Computed values

1. hafnium rhodium silicide HfRhSi2 (space group Pmn2_1): PET-OMat-S (machine-learned potential) volume per atom 15 Å³/atom
2. BaSrZnAg intermetallic (space group F-43m): r2SCAN electrical resistivity at 300 K 37 μΩ-cm